Calculated properties

Ta-Nb-Mo compound TaNb₅Mo₆ [C2/m, no. 12]; vdW-DF-C09; near-Fermi-level density of states (DOS, window half-width ≈ 0.4 eV) 0.706 states/eV per atom
NiAs-type ScTe [P63/mmc], In substituting for Sc, 1 in 18; BEEF-vdW; substitution energy E_sub 1.91 eV
Ba-Pt-Pd-Ga compound Ba₂PtPd₃Ga₄ [C222, no. 21], substitutional Li on the Ga site (site 2 of 3), 1 in 12; r2SCAN-L; near-Fermi-level density of states (DOS, window half-width ≈ 0.4 eV) 0.521 states/eV per atom
Zr-Pd-Al compound Zr₂PdAl₃ [R3̄m, no. 166], substitutional Ta on the Zr site, 1 in 8; DFT-HSE06; near-Fermi-level density of states (DOS, window half-width ≈ 0.4 eV) 0.619 states/eV per atom
Ag-Al compound Ag₇Al [P4/mmm, no. 123], neutral missing Al atom, 32-atom cell, Ag-rich; DFT (LDA) (remark: doubtful: it includes the strain energy of another functional's geometry); energy of formation 1.38 eV
HfGe₅N₈ [R3̄m, no. 166], neutral H interstitial, 28-atom cell, from the pure elements; PET-MAD-S 1.6 (machine-learned potential); energy of formation 0.39 eV
L10 AuCu [P4/mmm], (101) surface, 15.5 Å film; DFT-HSE06; vacuum work function 4.83 eV
Ba₂Sr₂P₂O [I4/mmm, no. 139]; SG4; harmonic average of the effective mass of holes over crystal directions 0.280 m0
stannite Cu₂HgGeS₄ [I4̄2m, no. 121], substitutional vanadium on the Hg site, 1 in 5; SOGGA; total magnetic moment per cell 2.927 μ_B; maximum site-projected spin moment 2.297 μ_B
Ta-Cu-Ga compound Ta₄CuGa [P4/mcc, no. 124], substitutional Nb on the Ta site, 1 in 16; DFT-r2SCAN; substitution energy E_sub 0.03 eV
Ba2In2O5 [Ima2], Si substituting for In (6-fold site), 1 in 8; DFT-HSE06 (remark: doubtful: it includes the strain energy of another functional's geometry); substitution energy E_sub -1.60 eV
ordered YTe₀.₅Se₀.₅ [P6₃/mmc, no. 194], substitutional S on the Se site, 1 in 8; DFT-r2SCAN; substitution energy E_sub -0.56 eV
Ti-In compound Ti₃In [I4/mmm, no. 139]; r2SCAN+rVV10 (remark: doubtful: it includes the strain energy of another functional's geometry); formation energy from the elements -0.20 eV per atom
Ni-Cu-Al compound Ni₃CuAl₄ [Im3̄m, no. 229]; AM05; near-Fermi-level density of states (DOS, window half-width ≈ 0.4 eV) 0.344 states/eV per atom
SnP2O6F2 [P-3], Ge substituting for P, 1 in 6; mBJ; theoretical largest energy gap near the Fermi level 5.489 eV; theoretical HOMO-LUMO energy gap ΔEHL 0.000 eV
zirconium aluminum gallium phosphide (Zr₆AlGaP) [P6̄, no. 174]; PET-OMat-S (machine-learned potential); bulk elastic modulus 112 GPa
CdI2-type silicon disulfide, substitutional Zn on the Si site, 1 in 9; r2SCAN+rVV10 (remark: doubtful: it includes the strain energy of another functional's geometry); substitution energy E_sub 2.15 eV
Mn-Fe-Al compound MnFeAl₂, thin film exposing the (110) face, about 8 Å thick, with Co for the outermost Fe; DFT-r2SCAN; magnetic moment per atom 1.23 Bohr magnetons per atom
zirconium molybdenum nitride (ZrMo₂N₃) [P6₃/mcm, no. 193], neutral antisite Mo on the Zr sublattice, 36-atom cell; DFT-r2SCAN; mean radial displacement of the defect's first coordination shell (positive outward) -0.021 angstrom; greatest distance moved by any host atom 0.119 angstrom
Ca₆SiGeO₂ [Fm3̄m, no. 225]; DFT-PBEsol (remark: doubtful: the cell and its end members may not have kept one structure); energy of mixing ΔE_mix (reference states: Ca₃GeO and Ca₃SiO, both in space group Pm3̄m) 0.024 meV per atom
Co-Cu-Al compound CoCu₅Al [I4mm, no. 107], (100) surface plane, 6.5 Å film; PBEsol+DMFT; theoretical band gap 0.00 eV
PtAgBi2 [P-3m1], (10-10) surface, 11.5 Å film; DFT-PBEsol; vacuum work function 4.13 eV
Y-Fe-Ni compound YFe₄Ni₈ [C2/m, no. 12], neutral missing Fe atom, 26-atom cell, from the pure elements; N12 (remark: doubtful: it includes the strain energy of another functional's geometry); energy of formation 1.64 eV
AgBiSF₂(100) [Cmcm, no. 63], 7.6 Å film; DFT-HSE06; EA 2.98 eV